Relaxed structures from a DFT study of Ge on Ga's site at the As core of the 30° Shockley partial in GaAs (F-43m)

They can include metastable forms and reference structures, such as a clean host or a free molecule. Learned potentials proposed many of the starting structures, and made any amorphous part.

The defect in the dipole's cell (As288Ga287Ge), relaxed in r2SCAN:
576
Lattice="21.4436 -19.6645 0.9696 20.3312 19.6645 -0.8532 0 0 16.0337" pbc="T T T"
As 12.496 9.402 -0.356
Ga 28.728 10.252 -0.293
As 17.194 6.132 -0.184
As 24.155 6.129 -0.153
Ga 19.515 6.942 -0.151
Ga 26.461 6.95 -0.207
As 19.491 9.397 -0.165
As 26.432 9.403 -0.213
Ga 14.829 10.213 -0.232
Ga 21.808 10.213 -0.16
As 14.854 12.674 -0.203
Ga 24.127 13.491 -0.157
As 21.916 2.854 -0.072
Ga 17.258 3.679 -0.118
Ga 24.221 3.676 -0.098
As 21.814 12.668 -0.125
Ga 17.185 13.486 -0.132
As 24.162 15.944 -0.079
Ga 15.12 0.416 0.048
Ga 22.028 0.401 0.045
As 17.25 15.942 -0.043
Ga 19.581 16.775 -0.017
As 12.827 -0.432 0.107
Ga 26.862 -2.859 0.239
Ga 12.924 -2.902 0.271
As 29.296 -6.942 0.405
Ga 10.699 -6.174 0.43
As 10.655 -3.743 0.42
As 31.642 -3.588 0.397
Ga 31.623 -6.071 0.498
As 8.392 -6.977 0.586
Ga 6.136 -2.881 0.711
Ga 33.997 -2.81 0.864
As 6.285 -0.424 0.9
Ga 4.01 0.417 0.953
As 41.207 -0.426 1.118
Ga 38.924 0.413 1.174
As 4.241 2.873 1.211
As 34.161 -0.368 1.288
Ga 6.605 3.663 1.285
As 6.647 6.129 1.382
Ga 34.49 3.748 1.509
As 34.529 6.19 1.537
Ga 8.988 6.92 1.56
Ga 11.329 10.25 1.62
As 11.425 2.79 1.714
As 32.191 2.995 1.677
As 13.682 6.116 1.727
Ga 29.91 7.009 1.67
As 29.89 9.45 1.687
As 9.429 -0.539 1.761
Ga 13.756 3.656 1.812
As 27.624 6.142 1.789
Ga 16.013 6.937 1.806
As 15.999 9.397 1.785
As 22.965 9.396 1.841
Ga 18.325 10.211 1.837
Ga 25.276 10.215 1.801
As 25.271 12.666 1.833
As 18.432 2.858 1.909
As 25.384 2.859 1.91
Ga 20.746 3.672 1.919
Ga 27.682 3.685 1.85
As 20.681 6.126 1.861
Ga 22.994 6.942 1.851
As 18.342 12.67 1.874
Ga 20.664 13.49 1.89
As 23.221 -0.419 2.047
As 30.043 -0.41 1.954
Ga 25.521 0.405 2.009
As 20.719 15.947 1.977
Ga 23.041 16.781 1.953
As 16.252 -0.415 2.082
Ge 11.616 0.34 2.104
Ga 18.558 0.408 2.053
As 18.73 -16.788 2.214
Ga 21.045 -15.959 2.182
As 21.045 -3.685 2.187
Ga 16.391 -2.868 2.202
Ga 23.358 -2.872 2.192
As 21.111 -13.503 2.258
Ga 16.501 -12.667 2.313
Ga 23.432 -12.686 2.27
As 16.505 -10.216 2.331
As 23.454 -10.229 2.294
Ga 18.814 -9.405 2.291
Ga 25.78 -9.419 2.339
As 18.792 -6.952 2.269
As 25.771 -6.961 2.309
Ga 14.143 -6.146 2.336
Ga 21.104 -6.139 2.257
As 14.094 -3.691 2.277
As 28.053 -3.682 2.285
Ga 30.373 -2.823 2.322
Ga 11.866 -9.4 2.445
As 11.836 -6.948 2.449
Ga 28.096 -6.139 2.381
Ga 9.532 -2.867 2.446
Ga 32.167 0.655 2.381
As 30.453 -10.265 2.488
As 32.793 -6.937 2.538
Ga 7.243 -6.175 2.615
As 7.256 -3.735 2.681
Ga 35.134 -6.152 2.759
As 35.189 -3.694 2.847
Ga 37.544 -2.892 2.939
As 2.87 -0.418 2.96
Ga 0.576 0.417 3.031
Ga 7.552 0.408 2.955
As 37.783 -0.439 3.158
Ga 35.501 0.365 3.256
As 7.776 2.846 3.32
As 35.618 2.853 3.463
Ga 10.145 3.578 3.644
As 10.168 6.065 3.599
Ga 33.377 7.005 3.552
Ga 31.086 3.853 3.69
As 31.051 6.268 3.677
Ga 12.492 6.928 3.706
As 12.495 9.403 3.652
Ga 28.738 10.234 3.716
As 28.843 2.864 3.842
As 17.191 6.128 3.827
Ga 26.466 6.954 3.799
As 19.491 9.396 3.843
As 26.434 9.405 3.795
Ga 14.826 10.218 3.777
Ga 21.808 10.213 3.849
As 14.847 12.682 3.807
As 14.936 2.855 3.858
As 21.918 2.854 3.933
Ga 17.26 3.675 3.897
Ga 24.221 3.673 3.908
As 24.161 6.128 3.853
Ga 19.513 6.941 3.858
As 21.817 12.669 3.884
Ga 17.18 13.488 3.88
Ga 24.132 13.491 3.855
As 24.175 15.948 3.936
As 19.756 -0.417 4.05
Ga 22.055 0.402 4.036
Ga 28.915 0.382 3.978
As 17.237 15.945 3.976
Ga 19.567 16.776 3.993
As 26.631 -0.422 4.055
Ga 15.08 0.414 4.073
As 22.193 -16.784 4.179
Ga 17.579 -15.964 4.234
Ga 24.527 -15.96 4.188
As 17.572 -3.688 4.201
As 24.535 -3.694 4.219
Ga 19.875 -2.869 4.177
As 12.756 -0.425 4.197
As 17.643 -13.505 4.3
As 24.592 -13.502 4.276
Ga 19.955 -12.685 4.268
Ga 26.926 -12.693 4.342
As 19.971 -10.228 4.292
Ga 15.347 -9.406 4.343
Ga 22.288 -9.413 4.294
As 15.323 -6.958 4.323
As 22.271 -6.958 4.27
Ga 17.628 -6.141 4.27
Ga 24.591 -6.148 4.298
Ga 12.922 -2.899 4.28
Ga 26.852 -2.868 4.254
As 13.042 -10.221 4.417
As 26.955 -10.229 4.359
As 29.3 -6.938 4.412
As 31.657 -3.586 4.401
Ga 29.289 -9.413 4.465
Ga 10.673 -6.129 4.472
Ga 31.629 -6.07 4.503
As 10.622 -3.66 4.49
As 8.386 -6.986 4.602
Ga 6.161 -2.898 4.732
Ga 34.036 -2.848 4.856
As 6.352 -0.436 4.915
Ga 32.249 0.652 4.864
Ga 4.055 0.419 4.972
As 41.166 -0.422 5.127
Ga 38.874 0.414 5.205
As 4.242 2.878 5.223
As 34.37 -0.434 5.281
Ga 6.591 3.691 5.307
As 6.644 6.148 5.391
Ga 34.51 3.754 5.48
As 34.536 6.194 5.533
As 32.227 2.977 5.64
Ga 8.99 6.922 5.568
Ga 11.328 10.253 5.629
As 11.379 2.787 5.729
As 13.677 6.111 5.739
Ga 29.905 7.01 5.709
As 29.891 9.446 5.711
Ga 13.719 3.647 5.824
Ga 27.673 3.686 5.828
As 27.619 6.142 5.797
Ga 16.008 6.934 5.816
As 15.997 9.394 5.792
As 22.962 9.39 5.849
Ga 18.323 10.207 5.845
Ga 25.271 10.203 5.812
As 25.259 12.652 5.849
As 18.443 2.858 5.917
As 25.378 2.857 5.919
Ga 20.753 3.672 5.927
As 20.683 6.125 5.868
Ga 22.995 6.938 5.857
As 18.341 12.664 5.879
Ga 20.662 13.487 5.896
As 30.24 -0.352 5.95
Ga 18.597 0.408 6.035
Ga 25.485 0.402 6.043
As 20.713 15.943 5.979
Ga 23.031 16.781 5.958
As 16.306 -0.424 6.052
As 23.196 -0.423 6.066
As 18.719 -16.786 6.226
Ga 21.038 -15.958 6.192
As 21.043 -3.688 6.195
Ga 16.412 -2.878 6.199
Ga 23.354 -2.875 6.201
As 21.107 -13.501 6.267
Ga 16.506 -12.665 6.316
Ga 23.43 -12.682 6.279
As 16.507 -10.217 6.338
As 23.455 -10.224 6.303
Ga 18.815 -9.405 6.299
As 18.791 -6.953 6.277
As 25.778 -6.952 6.319
Ga 14.161 -6.161 6.331
Ga 21.103 -6.141 6.266
As 14.12 -3.706 6.266
As 28.076 -3.661 6.291
Ga 30.401 -2.786 6.321
Ga 11.585 0.383 6.271
Ga 11.879 -9.442 6.432
Ga 25.782 -9.413 6.352
As 11.866 -7.004 6.418
Ga 28.106 -6.124 6.388
As 30.453 -10.264 6.496
As 32.789 -6.935 6.548
Ga 7.232 -6.205 6.633
Ga 9.525 -3 6.619
As 7.225 -3.768 6.722
Ga 35.128 -6.15 6.777
As 35.172 -3.69 6.88
As 2.849 -0.417 6.943
Ga 37.522 -2.879 6.956
Ga 0.568 0.421 7.011
Ga 7.335 0.424 7.015
As 37.699 -0.417 7.2
As 9.508 -0.62 7.292
Ga 35.404 0.446 7.337
As 7.753 2.848 7.325
As 35.597 2.905 7.482
As 10.155 6.078 7.616
Ga 33.378 6.983 7.559
Ga 10.143 3.596 7.655
Ga 31.086 3.729 7.677
As 31.071 6.18 7.677
Ga 12.487 6.93 7.715
As 12.493 9.404 7.66
Ga 28.726 10.23 7.728
As 28.813 2.885 7.841
As 17.197 6.132 7.834
Ga 26.46 6.941 7.81
As 26.429 9.391 7.805
Ga 14.827 10.213 7.785
As 14.852 12.674 7.812
Ga 28.997 0.44 7.915
As 14.95 2.85 7.854
As 21.919 2.853 7.944
Ga 17.262 3.68 7.899
Ga 24.222 3.673 7.918
As 24.154 6.125 7.863
Ga 19.517 6.942 7.865
As 19.489 9.396 7.853
Ga 21.806 10.209 7.858
As 21.806 12.664 7.894
Ga 17.182 13.485 7.884
Ga 24.118 13.482 7.868
As 24.14 15.935 7.948
As 26.697 -0.411 8.034
As 17.242 15.942 7.972
Ga 19.57 16.776 7.997
As 12.962 -0.465 8.132
As 19.744 -0.417 8.066
Ga 15.207 0.409 8.058
Ga 22.039 0.4 8.055
As 22.189 -16.783 8.185
Ga 17.577 -15.956 8.248
Ga 24.522 -15.956 8.201
As 17.573 -3.69 8.212
As 24.541 -3.686 8.226
Ga 19.874 -2.87 8.187
As 17.639 -13.498 8.312
As 24.589 -13.5 8.283
Ga 19.952 -12.681 8.278
As 19.97 -10.224 8.302
Ga 22.288 -9.41 8.303
As 15.322 -6.965 8.333
As 22.273 -6.953 8.279
Ga 17.627 -6.144 8.28
Ga 24.594 -6.143 8.306
Ga 12.983 -2.927 8.287
Ga 26.861 -2.86 8.255
Ga 26.925 -12.696 8.361
As 13.039 -10.239 8.427
As 26.953 -10.231 8.371
Ga 15.343 -9.416 8.351
As 29.296 -6.939 8.422
As 31.642 -3.587 8.414
Ga 29.287 -9.414 8.474
Ga 10.733 -6.306 8.468
Ga 31.623 -6.069 8.514
As 10.753 -3.899 8.479
As 8.394 -7.003 8.612
Ga 6.108 -2.894 8.751
Ga 33.998 -2.808 8.879
As 6.149 -0.429 8.95
Ga 3.908 0.434 9.007
As 41.189 -0.424 9.118
Ga 38.91 0.415 9.182
As 4.22 2.88 9.239
As 34.163 -0.366 9.302
Ga 6.59 3.666 9.331
As 6.641 6.13 9.409
Ga 34.489 3.749 9.526
As 34.527 6.191 9.555
Ga 8.983 6.926 9.586
Ga 11.327 10.252 9.637
As 11.429 2.797 9.71
As 32.19 2.995 9.695
As 13.69 6.127 9.741
Ga 29.909 6.997 9.688
As 29.895 9.433 9.707
As 9.581 -0.635 9.849
Ga 13.742 3.668 9.819
As 27.622 6.135 9.807
Ga 16.016 6.944 9.823
As 15.999 9.401 9.802
Ga 25.274 10.208 9.819
As 18.441 2.859 9.924
As 25.382 2.856 9.928
Ga 20.75 3.674 9.935
Ga 27.68 3.679 9.868
As 20.684 6.127 9.877
Ga 22.995 6.94 9.868
As 22.964 9.393 9.858
Ga 18.324 10.212 9.854
As 18.335 12.669 9.891
As 25.268 12.658 9.851
Ga 20.655 13.486 9.908
As 30.042 -0.409 9.972
Ga 25.518 0.402 10.028
As 20.697 15.942 9.993
Ga 23.011 16.776 9.974
As 16.322 -0.421 10.091
As 23.216 -0.42 10.067
Ga 11.777 0.377 10.092
Ga 18.602 0.409 10.066
As 18.723 -16.786 10.231
Ga 21.037 -15.955 10.2
As 21.043 -3.684 10.206
Ga 16.421 -2.874 10.214
Ga 23.356 -2.872 10.21
As 21.106 -13.5 10.275
Ga 16.499 -12.666 10.331
Ga 23.428 -12.683 10.289
As 23.451 -10.226 10.313
Ga 18.812 -9.404 10.309
As 18.79 -6.951 10.289
As 25.769 -6.959 10.33
Ga 14.168 -6.168 10.348
Ga 21.102 -6.139 10.275
As 14.137 -3.717 10.292
As 28.052 -3.681 10.303
Ga 30.372 -2.823 10.34
As 16.502 -10.215 10.352
Ga 25.778 -9.418 10.363
Ga 28.095 -6.139 10.4
Ga 9.579 -3.032 10.44
Ga 32.169 0.655 10.399
As 30.45 -10.261 10.507
Ga 11.889 -9.47 10.461
As 11.887 -7.042 10.466
As 32.792 -6.936 10.555
Ga 7.241 -6.187 10.636
As 7.255 -3.747 10.703
Ga 35.132 -6.152 10.775
As 35.187 -3.693 10.863
Ga 7.486 0.356 10.907
Ga 37.541 -2.891 10.956
As 2.777 -0.424 10.985
Ga 0.511 0.423 11.049
As 37.783 -0.437 11.175
Ga 35.501 0.366 11.274
As 7.807 2.796 11.319
As 35.614 2.856 11.483
Ga 10.178 3.577 11.645
As 10.166 6.066 11.615
Ga 33.381 6.996 11.582
Ga 31.085 3.851 11.709
As 31.052 6.265 11.698
Ga 12.491 6.931 11.718
As 12.495 9.406 11.668
Ga 28.737 10.229 11.731
As 17.196 6.131 11.842
Ga 26.465 6.951 11.816
As 26.433 9.4 11.812
Ga 14.826 10.22 11.794
As 14.845 12.683 11.824
As 14.944 2.855 11.859
As 28.842 2.863 11.861
Ga 17.258 3.678 11.907
Ga 24.219 3.672 11.926
As 24.159 6.126 11.871
Ga 19.515 6.942 11.874
As 19.491 9.396 11.86
Ga 21.807 10.212 11.865
As 21.812 12.666 11.899
Ga 17.177 13.488 11.899
Ga 24.125 13.489 11.87
As 24.163 15.941 11.942
Ga 28.914 0.381 11.997
As 21.917 2.854 11.951
As 17.231 15.945 11.994
Ga 19.559 16.776 12.014
As 12.863 -0.439 12.147
As 19.755 -0.414 12.086
As 26.628 -0.422 12.075
Ga 15.132 0.407 12.06
Ga 22.053 0.402 12.063
As 22.177 -16.782 12.198
Ga 24.513 -15.954 12.216
As 17.574 -3.685 12.231
As 24.532 -3.692 12.239
Ga 19.876 -2.867 12.201
Ga 17.575 -15.962 12.253
As 17.64 -13.503 12.32
As 24.586 -13.498 12.296
Ga 19.951 -12.683 12.288
As 19.967 -10.225 12.312
Ga 22.285 -9.411 12.313
As 22.268 -6.956 12.29
Ga 17.629 -6.138 12.294
Ga 24.589 -6.146 12.317
Ga 12.952 -2.896 12.274
Ga 26.85 -2.868 12.272
Ga 26.926 -12.702 12.374
As 26.954 -10.235 12.381
Ga 15.347 -9.405 12.368
As 15.325 -6.955 12.355
As 29.299 -6.939 12.431
As 31.658 -3.586 12.419
As 13.048 -10.234 12.457
Ga 29.287 -9.415 12.486
Ga 10.714 -6.211 12.456
Ga 31.628 -6.071 12.521
As 10.695 -3.782 12.457
As 8.398 -6.994 12.614
Ga 6.137 -2.873 12.741
Ga 34.036 -2.848 12.874
As 6.253 -0.421 12.9
Ga 32.251 0.651 12.883
Ga 3.987 0.415 12.966
As 41.149 -0.423 13.162
Ga 38.862 0.414 13.233
As 4.237 2.868 13.234
As 34.373 -0.434 13.301
Ga 6.613 3.628 13.32
As 6.652 6.104 13.407
Ga 34.51 3.754 13.505
As 34.536 6.194 13.565
Ga 8.99 6.909 13.586
Ga 11.327 10.248 13.646
As 9.424 -0.585 13.694
As 11.423 2.791 13.718
As 32.227 2.976 13.659
As 13.689 6.125 13.748
Ga 29.905 7.014 13.728
As 29.891 9.451 13.729
Ga 13.73 3.665 13.823
Ga 27.672 3.688 13.847
As 27.619 6.144 13.816
Ga 16.015 6.943 13.829
As 16.001 9.4 13.808
Ga 25.274 10.212 13.826
As 18.438 2.859 13.933
As 25.377 2.858 13.937
Ga 20.749 3.673 13.945
As 20.683 6.126 13.885
Ga 22.996 6.941 13.874
As 22.965 9.394 13.865
Ga 18.326 10.211 13.861
As 18.343 12.667 13.896
As 25.269 12.662 13.857
Ga 20.663 13.488 13.913
As 30.241 -0.353 13.967
As 20.716 15.944 13.995
Ga 23.034 16.779 13.97
As 16.281 -0.415 14.091
As 23.193 -0.422 14.092
Ga 11.578 0.347 14.1
Ga 18.578 0.409 14.072
Ga 25.483 0.403 14.064
As 18.714 -16.787 14.245
Ga 21.032 -15.957 14.213
As 21.039 -3.685 14.22
Ga 16.4 -2.867 14.224
Ga 23.351 -2.873 14.222
As 21.104 -13.5 14.286
Ga 16.505 -12.663 14.338
Ga 23.427 -12.681 14.299
As 23.454 -10.223 14.321
Ga 18.813 -9.403 14.321
As 25.778 -6.952 14.336
As 18.788 -6.95 14.302
Ga 21.1 -6.139 14.287
As 14.105 -3.685 14.296
As 28.076 -3.662 14.308
Ga 30.401 -2.786 14.339
As 16.505 -10.213 14.364
Ga 25.782 -9.413 14.369
Ga 14.152 -6.141 14.359
Ga 28.106 -6.125 14.406
As 30.452 -10.273 14.515
Ga 11.878 -9.43 14.467
As 11.862 -6.991 14.459
Ga 9.534 -2.871 14.452
As 32.788 -6.938 14.566
Ga 7.24 -6.173 14.636
As 7.254 -3.738 14.707
Ga 35.127 -6.151 14.796
As 35.172 -3.691 14.899
Ga 37.522 -2.88 14.978
As 2.85 -0.421 14.968
Ga 7.576 0.329 14.965
Ga 0.571 0.419 15.042
As 37.7 -0.42 15.229
As 7.789 2.792 15.344
Ga 35.405 0.443 15.36
As 35.599 2.901 15.502
Ga 10.144 3.571 15.623
As 10.169 6.061 15.634
Ga 33.373 6.998 15.587
Ga 31.086 3.733 15.695
As 31.071 6.185 15.695
Ga 12.492 6.927 15.725
Ga 28.999 0.441 15.931
As 14.94 2.858 15.865
As 28.815 2.887 15.858
As 19.728 -0.415 16.097
As 26.7 -0.409 16.05
As 22.194 -16.784 16.2
Ga 24.529 -15.96 16.212
As 17.559 -3.683 16.238
As 24.543 -3.685 16.243
Ga 19.864 -2.868 16.21
Ga 17.578 -15.958 16.268
As 17.641 -13.5 16.33
As 24.592 -13.503 16.299
Ga 19.953 -12.682 16.298
As 19.972 -10.225 16.32
Ga 22.289 -9.41 16.321
As 22.274 -6.954 16.296
Ga 17.618 -6.137 16.303
Ga 24.595 -6.142 16.322
Ga 26.932 -12.707 16.366
As 26.956 -10.239 16.383
Ga 15.338 -9.403 16.374
As 15.31 -6.951 16.36
As 13.031 -10.218 16.464
Ga 29.288 -9.418 16.489
